| Crystal | Space group | Case | Method | Remark | Result |
|---|---|---|---|---|---|
| AgPdTlZn | F-43m, #216 | - | HSE06 | - | energy of formation -0.16 eV/atom |
| AgNiPt2Si4 | Pm, #6 | - | MACE-MPA-0 (machine-learned potential) | - | lowest optical phonon at the zone centre (negative if imaginary) 46.63 cm⁻¹ |
| Bi2Te3 | Fdd2, #43 | -1% biaxial strain in the (100) plane | PBEsol | - | energy relative to the unstrained cell 0.797 meV/atom; mean in-plane stress, positive in tension -0.372 GPa |
| AlMnPd6 | P4/mmm, #123 | - | r²SCAN | - | bulk modulus 170 GPa |
| C2HgN2Se2 | C2/m, #12 | at 0.5 GPa | TM | - | mean electron mass 0.69 m_e |
| Al3Rh2 | P-3m1, #164 | - | TPSS | doubtful: it includes the strain energy of another functional's geometry | energy of formation -0.77 eV/atom |
| Mo3Se4Te2 | P3m1, #156 | at 3 GPa | MN15 | - | computed band gap 2.10 eV |
| NRuTa | P4/nmm, #129 | - | r²SCAN | - | density 13.66 g/cm³; mean distance to the nearest neighbour 2.138 Å; lattice constant a 3.010 Å; lattice constant c 7.945 Å; mean distance from the Ru site to its first shell of neighbours 2.125 Å |
| F6PbV | R-3m, #166 | - | r²SCAN | - | volume 13.0 Å³/atom |
| ilmenite-type ZnTiO3 | R-3 | - | HSE06 | - | volume 10.4 Å³/atom |
| ordered Ba0.5Sr0.5Al2S4 | C222, #21 | -2% biaxial strain in the (100) plane | r²SCAN | - | volume 23.9 Å³/atom |
| AgV7 | I4/mmm, #139 | - | HSE06 | doubtful: it includes the strain energy of another functional's geometry | energy of formation 0.15 eV/atom |
| B4MoRe2 | Immm, #71 | - | PET-OMat-S (machine-learned potential) | - | lowest optical phonon at the zone centre (negative if imaginary) -133.2 cm⁻¹ |
| Br3CsCu | I4/mmm, #139 | - | r²SCAN | - | energy of formation -1.22 eV/atom |
| CoSnBi | R-3m | - | HSE06+D3(BJ) | - | energy of formation 0.16 eV/atom |
| ordered In0.125Ga0.875Te0.375Se0.625 | P3m1, #156 | +1.5% biaxial strain in the (0001) plane | r²SCAN50 | - | computed smallest direct gap 2.984 eV |